{"compound": "cubic titanium mononitride (TiN)", "space_group": "Pm-3m", "method": "DFT-LDA", "density of states within about 0.4 eV of the Fermi level [states/eV per atom]": 0.819}
{"compound": "orthorhombic PtPd5Hf10", "space_group": "Cmmm", "system": "close pair", "method": "r2SCAN meta-GGA", "density of states within about 0.4 eV of the Fermi level [states/eV per atom]": 0.698, "interaction energy of the pair (negative for attraction) [eV]": 0.067}
{"compound": "cubic CuCo4Ti", "space_group": "F-43m", "method": "DFT (PBEsol)", "density of states within about 0.4 eV of the Fermi level [states/eV per atom]": 1.222, "spin polarisation near the Fermi level [%]": -51.87, "largest spin moment on one atom [μB]": 1.132}
{"compound": "rhombohedral Sn4Ti7", "space_group": "R-3m", "method": "HSE06 hybrid DFT", "density of states within about 0.4 eV of the Fermi level [states/eV per atom]": 0.683}